compound & space group & case & theory & remark & A_iso(¹³C) [MHz] & ¹³C anisotropic hyperfine parameter b (A∥ = a + 2b) [MHz] & N↑ − N↓ in the atom's Voronoi cell [electrons] \\
\hline
3C-SiC & F-43m & vacancy of C next to a vacancy of C, 3C polytype, charge +1, spin 1/2, about Cs symmetry, nucleus: C with 4 Si at 1.87 to 2.02 Å, 3.43 Å from the atom with the most spin, mean of 2 alike & DD-PBE0 on HSE06 geometries & - & 37.9 & 4.48 & 0.047 \\
C & Fd-3m, no. 227 & O–vacancy pair, charge -1, spin 3/2, about Cs symmetry, nucleus: C with 4 C at 1.53 to 1.55 Å, 6.6 Å from the atom with the most spin & PBEsol on HSE06 geometries & the ground state is unsure & 9.77 & 1.26 & 0.030 \\